DFT results

Within PBEsol ΔSCF on r2SCAN+rVV10 geometries, a surface Al atom (bonded to 3 N and F; 1.8 Å below the adsorbate-free surface's top heavy atom) beside intact adsorbed InMe3 on (0001) surface of AlN with three fluorine atoms for every four outermost aluminum atoms (areal coverage of 1.00 per square nanometer) (remark: its lab check passed, but had no case like this; the slab has an unscreened polarization field; partly dissociated, with a bond stretched by over 18%; the slab's own field lowers the top's lines by roughly 0.55 eV against the substrate's; its calibration, in a metal, may not carry over; at best metastable, as a reacted form is lower; a bond of the surface opens) is found to have a core-level Al 2p3/2 binding energy (from the vacuum level of the adsorbate-free surface, calibrated to one measured line) of 80.71 eV.